Task: estimate the r²SCAN result for tetragonal LaCoNiP<sub>2</sub> (I-4m2) (under biaxial strain of +2% in the (001) plane, other dimensions fixed).
Answer: calculated band gap 0.00 eV

Task: estimate the rev-vdW-DF2 result for orthorhombic Re<sub>5</sub>Ga (Cmmm) ((100) in-plane biaxial strain of +3%).
Answer: density of electronic states g(E) within roughly 0.2 eV on either side of the Fermi level 1.077 states/eV per atom, strain energy 26.64 meV atom⁻¹ and average in-plane normal stress (+ tensile, − compressive) 8.758 GPa